crystal  space group  case  method  remark  result
rock-salt TiC  -  migration of the Cu_Ti–v_Ti pair  DFT-r2SCAN  The search reached its limit of time before it had tried every likely hop, so a lower path is likelier than usual; The C atoms round a vacancy of Ti can bond to each other in many ways, of which a search meets only some  energy barrier for three-dimensional migration 4.78 eV; maximum E_saddle among steps that move the dopant 2.27 eV
HgCd₄O₅  I4/m  -  DFT-r2SCAN  -  Cd–O nearest-neighbor distance 2.32 Å; Hg–O nearest-neighbor distance 2.36 Å
BiPS4  Ibca  Zr on Bi's site, site 8e at 0 0.25 0.11  r2SCAN+rVV10 with HSE06 band edges  further charges may be stable  unpaired-electron count n_unp at a net charge of +1 0.00; unpaired-electron count n_unp at a net charge of 0 1
Pr5Tl3  I4/mcm  (101) surface, ending in Pr over Tl  DFT-r2SCAN  -  surface formation energy 0.8 J m⁻²
BaFeIrP₂  I4/mmm  disordered solid solution  DFT-r2SCAN  -  average Fe–P nearest-neighbor distance 2.26 Å; average Ir–P nearest-neighbor distance 2.33 Å
LaV₂O₆(IO₃)  Pbcm  hydrogen at an interstitial site  r2SCAN with HSE06 band edges  further charges may be stable  zero-phonon line for hole capture in charge state 0 2.50 eV; lattice relaxation energy for hole capture by the 0 charge state 0.80 eV; photoluminescence peak energy for radiative recombination of a valence-band hole with the defect in charge state 0 1.70 eV; emission bandwidth at 300 K for hole capture by a center of charge 0 0.63 eV
(0001)-oriented Ba₃MnSn₂O₉ surface  P3̄m1  outermost layer half a layer of Mn, subsurface BaO₃  r2SCAN+U  -  local magnetic moment of the topmost Mn atoms 2.38 μ_B
vendidaite (Al₂(SO₄)(OH)₃Cl·6H₂O)  -  (010) face, outermost layer 2 H, subsurface 2 O, from the bulk band edges  r2SCAN+rVV10  -  CBM depth below vacuum 1.3 eV